| Formula | Space group | Case | Functional | Remark | Result |
|---|---|---|---|---|---|
| wurtzite GaN | P63mc | Rh on Ga's site, charge +2, atom: N with 1 Rh at 1.92 Å and 3 Ga at 2.02 Å, 1.9 Å from the defect | r2SCAN ΔSCF | such values missed their lab check | initial-state part of the N 1s shift (relative to the perfect crystal) 2.15 eV |
| adsorbate-free W (110) facet | - | N atom (bonded to 2 C and Ta; one of 2 alike) of intact adsorbed Ta(NMe2)5, adsorbate coverage of 0.88 per nm² | r2SCAN ΔSCF on r2SCAN+rVV10 geometries | not checked against measurements; partly dissociated, with a bond stretched by over 18%; at best metastable, as a reacted form is lower | initial-state part of the N 1s shift (relative to N bonded to 2 C and Ta in gaseous Ta(NMe2)5, a mean over 5 such atoms, after adding the adsorbate-free surface's work function) 1.82 eV |
| (0001)-oriented hexagonal La₂O₃ with a hydroxylated surface carrying 10.0 OH sites per nm² | - | N atom (in C7H11NZr; bonded to 2 C and Zr; accepting an H bond from O) of the adsorbed product of the step O-H* + O-Zr(C5H5)(NMe2)2* → (O)2Zr(C5H5)(NMe2)* + HNMe2 (earlier: ZrCp(NMe2)3 binds at O-H and loses NMe2 as HNMe2), adsorbate coverage of 0.83 per nm² | r2SCAN ΔSCF on r2SCAN+rVV10 geometries | not checked against measurements; one of several forms of this termination; the surface is metastable, as it has a lower form; the product may have lower forms | initial-state part of the N 1s shift (relative to N bonded to 2 C and Zr in gaseous ZrCp(NMe2)3, a mean over 3 such atoms) -1.05 eV |
| adsorbate-free Rh (111) facet | - | N atom (bonded to 2 C and Hf) of intact adsorbed HfCp(NMe2)3, adsorbate coverage of 1.01 per nm² | r2SCAN ΔSCF on r2SCAN+rVV10 geometries | not checked against measurements; partly dissociated, with a bond stretched by over 18% | initial-state part of the N 1s shift (relative to N bonded to 2 C and Hf in gaseous HfCp(NMe2)3, a mean over 3 such atoms, after adding the adsorbate-free surface's work function) 1.93 eV |